[rev-vdW-DF2] the reaction PH3* → PH2* + H* on Al-terminated Ni2Al3(10-11): dTS(P-H), breaking bond = 1.55 angstrom, abs(ν_imag) at the TS, rigid slab = 744 cm⁻¹, Bader charge on the adsorbate in the transition state (net) = -0.60 e, zero-point energy correction to the forward activation energy = -0.09 eV